Calculated properties

formula, symmetry, case, theory, remark, result
Cr3FeAl4, P4/mmm, -, DFT (r2SCAN), not the ground state, compression modulus 129 GPa
SbB3As4, #115, -, hybrid DFT (HSE06), -, mean atomic volume 17.0 A^3/atom
ZrSbSe, #71, -, MACE-MPA-0 (machine-learned potential), without LO-TO splitting, highest optical phonon frequency at Γ 218 cm-1
InHfS, #129, -, hybrid DFT (HSE06), -, calculated band gap Eg 0.00 eV
BiK3Te4, #217, -, vdW-DF-C09, -, mean atomic volume 35.7 A^3/atom
Zr3S2Se4, #164, -, r2SCAN+rVV10, -, mean atomic volume 24.7 A^3/atom
TaSe2, #166, "under biaxial strain of +3% in the (0001) plane, other dimensions fixed", rVV10, -, lowest ω_opt(Γ) (< 0 if imaginary) 127.0 cm-1
CdCN2, #166, "uniaxial ε_[1-100] = +1.5%, ε⊥ = 0", HSE06@PBE, -, calculated band gap Eg 3.48 eV
Cu3Rh2Pt, P3m1, -, DFT-PBEsol, -, mean atomic volume 12.9 A^3/atom
Al3Ru2, #139, +1.12% shear deformation between [100] and [001], r2SCAN+rVV10, -, N(E) within ~0.2 eV of EF 0.249 states/eV per atom
Al2GaInSb3As, #8, -, PET-OMat-S (machine-learned potential), -, "Hill shear modulus 26.85 GPa; modulus of elasticity (Hill average) 67.85 GPa; isotropic Poisson ratio (VRH) 0.264; hardness (Vickers, empirical estimate) 4.054 GPa; longitudinal acoustic velocity (polycrystalline average) 4.207 km/s; polycrystalline transverse sound velocity 2.384 km/s"
BiBa4AsO8, #65, +1.5% uniaxial strain parallel to [100], DFT-PBEsol, -, lowest ω_opt(Γ) (< 0 if imaginary) -58.56 cm-1
VLiNaKSe4, #82, -, PET-MAD-S 1.6+D3(BJ) (machine-learned potential), doubtful: the cell and its end members may not have kept one structure, formation energy referenced to the I-42m phases of KNa2VSe4 and KLi2VSe4 -6.921 meV per atom
B4PAsSb2, #160, -1% uniaxial strain parallel to [11-20], DFT-PBEsol, -, lowest ω_opt(Γ) (< 0 if imaginary) 78.50 cm-1
BiLi2Cs, #59, -, PBEsol+SOC, -, E_f -0.51 eV per atom
ZrMo, P4/nmm, -, DFT (r2SCAN), doubtful, mean Fermi speed 3.709 10⁵ m/s